First-principles data

compound  system  theory  remark  ²H quadrupole coupling constant C_Q [MHz]  η_Q
a-InGaZnO₄ (cooling rate 3 K/ps)  H atom (neighbours Zn at 1.81 Å (which has 4 O), In at 1.89 Å (5 O); nearest O at 2.72 and 2.76 Å) at an O vacancy holding one H (charge +1; as H on metal; the missing O was bonded to 2 In, 1 Ga and 1 Zn; nearest metals In at 2.1 Å, Zn at 2.2 Å, Ga at 2.2 Å, In at 2.8 Å and Ga at 3.3 Å)  r²SCAN  such values missed their lab check, which had only other elements; a learned potential made the glass; includes a lasting rearrangement of the glass  0.054  0.21